Task: estimate the DFT (LDA) result for wurtzite-structure Al₀.₆₇Sc₀.₃₃N with 12.5% cation-site occupancy by germanium and 4.17% charge-compensating metal-site vacancies (zero pressure, one Al₂₄Sc₁₆Ge₆N₄₈ SQS, single-domain state) (remark: not checked against measurements).
Answer: piezoelectric stress coefficient e33 2.53 C/m2, piezoelectric stress coefficient e31 -0.49 C/m2, piezoelectric stress coefficient e15 -0.28 C/m2 and thin-film piezoelectric stress constant e31,f (clamped) -2.01 C/m2

Task: estimate the LAK on r2SCAN geometries result for InAs:Mg (F-43m, N_Mg = 2.8×10²⁰ cm⁻³, 1.56% of In sites) (periodically arranged neutral impurities, cell dimensions from r2SCAN+rVV10 for the undoped crystal, no spin-orbit interaction) (remark: not checked against measurements).
Answer: Fermi level penetration into the valence band (rigid bands of the pure host, same hole density) 0.111 eV and density of states at the Fermi energy for a rigid-band model of the pristine host with equal hole density 3.8e+21 per eV per cm³